Calculations on cesium europium chloride (Pm3̄m, no. 221) with r2SCAN+rVV10 yield a rate of change of the band gap with pressure of 18.8 meV/GPa, a calculated hydrostatic deformation potential of the gap (dE_g/dlnV) of -0.48 eV, a calculated volume deformation potential of the minimum direct band gap of -0.48 eV, a normalized volume derivative of the magnetic moment, (V/M)(dM/dV) of 0.01 and a bulk modulus (K) of 25.7 GPa.
Calculations on DyCo4B4 (P42/nmc) with r²SCAN yield an EFG tensor eigenvalue V_zz for Co of -2.16 ×10²¹ V/m², a η_Q(Co) of 0.80, a Co quadrupolar coupling constant C_Q (absolute value) of 21.9 MHz, a highest nuclear quadrupole resonance frequency of cobalt of 4.38 MHz, an EFG tensor eigenvalue V_zz for B of -0.60 ×10²¹ V/m² and a η_Q(B) of 0.30.
With r²SCAN, we obtain for HfInScZn (P4mm, no. 99) a density of states at the Fermi energy including spin-orbit interaction of 0.46 per eV per atom.
With HSE, we obtain for neodymium tungstate (C2/c, no. 15) (remark: 4f levels left out) a calculated band-gap energy of 5.28 eV.
With r2SCAN+U, we obtain for LaMgMnSnO6 (Pc) an electron effective mass along b of 1.2 m0, an electron effective mass at 6° from the a axis of 3.5 m0 and an electron effective mass in a direction tilted 6 degrees from the perpendicular to the ab plane of 7.2 m0.
With r2SCAN+rVV10, we obtain for CsGd3CCl6 (C2/m) a mean atomic volume of 26.5 A^3/atom.
With HSE, we obtain for La₅Te₆Y (C2/m, no. 12) a calculated band-gap energy of 0.00 eV.
Calculations on Tm₂Zn₁₇ (R3̄m, no. 166) with r²SCAN yield a spectral reflectance R(λ) at 450 nm of 67 %, a spectral reflectance R(λ) at 550 nm of 59 %, a spectral reflectance R(λ) at 633 nm of 60 % and a spectral reflectance R(λ) at 650 nm of 61 %.
Calculations on MnPdAs2 (Pmn21) with r²SCAN yield an EFG tensor eigenvalue V_zz for Mn of -1.79 ×10²¹ V/m², a η_Q(Mn) of 0.97, a Mn quadrupolar coupling constant C_Q (absolute value) of 14.3 MHz and a highest nuclear quadrupole resonance frequency of manganese of 3.80 MHz.
Calculations on Al₈Fe₃Mg₉O₄₈Si₁₂ (P1, no. 1) with r2SCAN+U yield an average Bader volume per Mg atom of 5.0 Å3, an average Bader volume per Fe atom of 9.6 Å3, an average Bader volume per Al atom of 3.1 Å3, an average Bader volume per Si atom of 2.8 Å3 and an average Bader volume per O atom of 13.0 Å3.
With r²SCAN, we obtain for the 237Np Mössbauer spectrum of PbInNpCl6 (P-31c) a Np Mössbauer isomer shift with respect to NpAl₂ of 29 mm/s.
With r2SCAN shifted to the HSE06 gap, we obtain for La₇Nb₄O₂₈Y₅ (Pm, no. 6) a n (E ∥ b, λ = 589 nm) of 2.08, a refractive index nearly perpendicular to (100) at a wavelength of 589 nm of 2.12 and a refractive index at 589 nm at 3° to the c axis of 2.14.
Calculations on Se₇Sr₅ (P1̄, no. 2) with r2SCAN+rVV10 shifted to the HSE06 gap yield a n (λ = 589 nm, E at 54° to a) of 2.23, a refractive index at 589 nm in a direction 35° from the b axis of 2.24 and a refractive index at 589 nm at 22° to the c axis of 2.90.
With r2SCAN+rVV10, we obtain for BaHf4S8 (R-3m) a partial DOS of Ba 5d states at E_F per eV and Ba atom of 0.16, a partial DOS of Hf 5d states at E_F per eV and Hf atom of 0.73 and a partial DOS of S 3p states at E_F per eV and S atom of 0.090.
Calculations on MgPd8P2 (C2/m) with r²SCAN yield a CIE 1976 lightness of 78, a CIELAB red-green coordinate a* of 1, a CIELAB b* (+ yellow, − blue) of 2 and a CIE 1976 a,b chroma of 2.
With r²SCAN, we obtain for Mg₂ScZn₃ (P4/mmm, no. 123) an interband ε_2 at 0.5 eV of 70, an interband ε_2 at 0.75 eV of 53, an interband ε_2 at 1 eV of 63, an interband ε_2 at 1.25 eV of 44, an interband ε_2 at 1.5 eV of 27 and an interband ε_2 at 2 eV of 18.
With r2SCAN+rVV10, we obtain for FeOTe (Pmma, no. 51) a density of states at the Fermi energy including spin-orbit interaction of 0.56 per eV per atom.
With r²SCAN, we obtain for Ga₃Ru₄V (I4/mmm, no. 139) an EFG tensor eigenvalue V_zz for V of -0.84 ×10²¹ V/m², a η_Q(V) of 0.00, a V quadrupolar coupling constant C_Q (absolute value) of 1.05 MHz, a highest nuclear quadrupole resonance frequency of vanadium of 0.226 MHz, an EFG tensor eigenvalue V_zz for Ru of 0.67 ×10²¹ V/m² and a η_Q(Ru) of 0.34.
With r²SCAN, we obtain for BaO₁₄P₄Rh₂ (P1̄, no. 2) a Pugh's ductility index (B/G) of 1.24, a P-wave velocity V_P of 5.72 km/s, a shear sound velocity of 3.57 km/s, a Debye-averaged speed of sound of 3.93 km/s, a Debye temperature of 495 K and a minimum phonon thermal conductivity of 1.3 W/(m·K).
With r2SCAN+rVV10, we obtain for C14H13N3O8 (P-1) an E_form of -0.36 eV/atom.
With r2SCAN+rVV10, we obtain for C₉H₂₁Cl₂N₃OPt (P1̄, no. 2) an E_form of -0.30 eV/atom.
With r²SCAN, we obtain for AgBRh₂ (P3̄m1, no. 164) (remark: metallic, and in good metals electrons carry most of the heat) a Pugh's ductility index (B/G) of 4.63, a P-wave velocity V_P of 4.45 km/s, a shear sound velocity of 1.82 km/s, a Debye-averaged speed of sound of 2.06 km/s, a Debye temperature of 260 K and a minimum phonon thermal conductivity of 0.80 W/(m·K).
Calculations on B₂CaGeO₆ (C2/c, no. 15) with r2SCAN shifted to the HSE06 gap yield a refractive index at 589 nm at 19° to the c axis of 1.68, a n (λ = 589 nm, E at 33° to a) of 1.77 and a n (E ∥ b, λ = 589 nm) of 1.77.
Calculations on FeO₂₄P₆Sb₃ (R3, no. 146) with HSE yield a calculated band-gap energy of 4.60 eV.
With r2SCAN+rVV10, we obtain for AsI₆KTl₂ (R3, no. 146) an E_form of -0.64 eV/atom.
Calculations on C₆H₄CrErNO₆ (P2₁2₁2₁, no. 19) with r2SCAN+rVV10 yield a Cr quadrupolar coupling constant C_Q (absolute value) of 13.5 MHz and a highest nuclear quadrupole resonance frequency of chromium of 7.11 MHz.
With r²SCAN, we obtain for AgCu₂Zn (Pmmn, no. 59) a plasma frequency ω_p of 8.33 eV, a root mean square (RMS) electron velocity on the Fermi surface of 11.7 ×10⁵ m/s, a ρλ of 8.59 ×10⁻¹⁶ Ω m², a min. plasma freq. of 7.76 eV, a highest plasma frequency ω_p in any direction of 9.34 eV and a resistivity scaling figure of merit ρλ for the best axis of 6.96 ×10⁻¹⁶ Ω m².
With r²SCAN, we obtain for SnGe7 (P-43m) an EFG tensor eigenvalue V_zz for Sn of 0.00 ×10²¹ V/m².
With r2SCAN+rVV10 shifted to the HSE06 gap, we obtain for C₈H₇O₉Tb (P1̄, no. 2) a refractive index at 589 nm in a direction 52° from the b axis of 1.65, a refractive index at 589 nm at 31° to the c axis of 1.68 and a refractive index nearly perpendicular to (100) at a wavelength of 589 nm of 1.77.
With r²SCAN, we obtain for CrPt₉V₂ (P4/mmm, no. 123) a V–Pt nearest-neighbor distance of 2.70 Å, a shortest Pt–Pt distance of 2.74 Å and a Cr–Pt nearest-neighbor distance of 2.75 Å.
With r²SCAN, we obtain for La₂Pt₄Sb₃Sn (P4̄m2, no. 115) an interband ε_2 at 0.5 eV of 45, an interband ε_2 at 0.75 eV of 30, an interband ε_2 at 1 eV of 22, an interband ε_2 at 1.25 eV of 16, an interband ε_2 at 1.5 eV of 15 and an interband ε_2 at 2 eV of 18.
With r2SCAN+U+rVV10, we obtain for Cl₆CrCsSr (P312, no. 149) an average Bader volume per Cs atom of 39.1 Å3, an average Bader volume per Sr atom of 19.1 Å3, an average Bader volume per Cr atom of 9.2 Å3 and an average Bader volume per Cl atom of 33.7 Å3.